DFT results

Within PBEsol, with independent particles, LaPtIn [P-62m] (gap: HSE06) is found to have a thickness giving an optical density (OD) of 3 at a wavelength of 193 nm of 59 nm, an index of refraction of the film at 193 nm of 1.08 and an imaginary refractive index k of the film at 193 nm of 1.90.
MgGa2SiN4 [I-42m] was studied in r2SCAN with independent particles and G0W0's gap, at long wavelengths, where its long-wavelength birefringence in the independent-particle approximation equals 0.016 and its n(0) (IPA) equals 2.07.
A (100) slab of diboron tetrafluoride (B2F4) [P2_1/c] was studied in r2SCAN+rVV10, where its surface energy per unit area equals 0.1 J/m2.
VSi2O6 [C2/c] was studied in r2SCAN+U, where its atomic volume equals 11 Å3/atom.
Within r2SCAN+rVV10, Gd3O6Sc [Cmc2_1] (remark: the magnetic order is undecided) is found to have a largest site-resolved magnetic moment of 6.86 μ_B, a magnetisation μ0M of 0.00 T and a min(E_non-FM) − EFM of -4 meV per magnetic atom.
Within linear response in r2SCAN, Nb3Se2 [I4/mmm] is found to have a λ of 0.40.
Within r2SCAN+rVV10, Mg4CdSe5 [Cmc21] is found to have a formation energy of -1.3 eV/atom.
Within r2SCAN+rVV10, BaCaMgSb2 [Cmc2_1] is found to have a largest principal value of the r2SCAN BTE lattice thermal conductivity tensor at room temperature of 2.80 W/(m·K).
Ba4Zr3S10 [I4/mmm] was studied in r2SCAN+rVV10, where its net spin moment equals 0.0 μ_B/atom.
Within Meep, on PBEsol, In2IrLa [Cmcm] (gap: HSE06, wavelength: 193, period: 100, width: 30, height: 150) is found to have a 193 nm extinction ratio as a wire-grid polarizer of 16.4 dB and a transmission of the wire grid at 193 nm of 29 %.
Within r2SCAN+U, Na4Cu3GaO8 [C2/m] is found to have a B0 of 86 GPa.
In3AlO6 [R-3] was studied in HSE06, where its calculated lowest direct bandgap equals 3.53 eV, its density ρ equals 6.60 g/cc and its E_compound − E_competing phases equals 26 meV atom⁻¹.
Within r2SCAN+rVV10, AgK2S4Ta [Fddd] is found to have a density ρ of 3.81 g/cc, an E_compound − E_competing phases of -4 meV atom⁻¹ and an energy of cohesion of 4.39 eV/atom.
the ClS4Sb3 (40-1) surface [C2/m] was studied in r2SCAN, where its surface energy per unit area equals 0.1 J/m2.
A (331) slab of calcium sulfide (CaS) [F-43m] was studied in r2SCAN (remark: may be polar), where its surface energy per unit area equals 0.8 J/m2.
calcite-type indium borate was studied in r2SCANh, where its net spin moment equals 0.0 μ_B/atom.